At the DFT-PBEsol level, the L10 FeNi(110) surface (8.7 Å film) shows a density of states within about 0.2 eV of the Fermi level of 0.873 states/eV per atom, a spin polarisation near the Fermi level of -57.44 % and a largest spin moment on one atom of 2.900 μB.

According to DFT (r2SCAN), the GaIn2P2Sb(11-20) surface (space group P3m1) (8.5 Å film) has an ionization potential of 5.07 eV.